ordered Sc0.5Al0.5N (R3m, no. 160), under an applied pressure of 6 GPa
functional: r2SCAN
volume: 12 Å³ per atom

Ta2WNb3 (Amm2, no. 38)
functional: PBEsol
resistivity at 300 K: 15 μΩ cm

Ni7Zn (Fm-3m, no. 225)
functional: MACE-MPA-0 (machine-learned potential)
energy of formation: -0.1 eV per atom

SrTiF6 (Fm-3m, no. 225)
functional: PET-MAD-S 1.6 (machine-learned potential)
lowest optical phonon at the zone centre (negative if imaginary): -28.68 cm⁻¹